We ran GFN1-xTB (tight binding) on Ge7Si (space group Cmm2) (-1% biaxial strain in the (001) plane) and found that its mean atomic volume is 23.7 Å^3/atom.

When Ni4GeSi3 (space group R3) is calculated with SevenNet-0 (machine-learned potential), the heat of formation is -0.39 eV per atom.

When monoclinic LiAgF₄ (space group P2₁/c) is calculated with PBEsol, the unit-cell edge length a is 5.377 Å, the length of lattice vector b is 7.388 Å, the unit-cell edge length c is 9.024 Å, the calculated density is 3.946 g cm⁻³, the average nearest-neighbour interatomic distance is 1.913 Å and the β (conventional cell) is 116.4 °.

We ran PBEsol on rhombohedral Hg₂AsI (space group R3m) (lattice fixed to that of Cd₂AsI) and found that its calculated band gap is 0.00 eV.

We ran rev-vdW-DF2 on trigonal SnVMoSe₆ (space group P3m1) and found that its maximum atom-resolved spin moment is 1.234 μ_B.

We ran PBE0@PBE on trigonal LaLuO₂S (space group P3m1) (-1.5% (0001) biaxial strain) and found that its calculated Eg (direct) is 5.051 eV.

We ran optB88-vdW on tetragonal FeSe (space group P4/nmm) (+3% strain along [110], no Poisson relaxation) (remark: doubtful; without LO-TO splitting) and found that its highest-frequency Γ mode without LO–TO splitting is 344 cm⁻¹.

When trigonal ordered Sn₀.₅Ge₂.₅C (space group P3m1) is calculated with rev-vdW-DF2, the mean atomic volume is 20.2 Å^3/atom.

When L11 NiCu is calculated with PBE, the heat of formation is 0.03 eV per atom.

We ran LDA on Pb2Bi (space group P6/mmm) and found that its calculated band gap is 0.00 eV.

We ran PBEsol on FePtNi2 (space group R-3m) (+1% uniaxial strain along [0001]) and found that its near-Fermi-level density of states (DOS, window half-width ≈ 0.2 eV) is 1.038 states/eV per atom, its avg. Fermi velocity vF is 3.299 10⁵ m/s, its spin polarization near the Fermi level is -63.06 %, its maximum atom-resolved spin moment is 2.665 μ_B, its total energy per atom referenced to zero strain is 1.097 meV/atom and its uniaxial stress (tension positive) is 3.063 GPa.

When monoclinic NiMo (space group P2/m) is calculated with SevenNet-l3i5 (machine-learned potential), the bulk modulus is 238 GPa.

We ran PBEsol on tetragonal Ta₃As₅ (space group P4/mmm) and found that its near-Fermi-level density of states (DOS, window half-width ≈ 0.2 eV) is 0.689 states/eV per atom.

When monoclinic Si₃CO₈ (space group C2) (-1.5% (001) biaxial strain) is calculated with GLLB-SC, the conduction-band effective mass is 0.56 mₑ.

We ran PBEsol on a two-dimensional crystal of MoSe₂ (in-plane εxx = εyy = -1%) and found that its total energy per atom referenced to zero strain is 3.038 meV/atom and its mean in-plane stress (σxx + σyy)/2 (negative in compression) is -1.507 N/m.

When trigonal Sn₂GeC (space group P3m1) is calculated with PBEsol, the calculated density is 6.168 g cm⁻³, the average nearest-neighbour interatomic distance is 2.217 Å, the unit-cell edge length a is 3.868 Å, the unit-cell edge length c is 6.692 Å and the mean C-site bond distance (CN = 4) is 2.237 Å.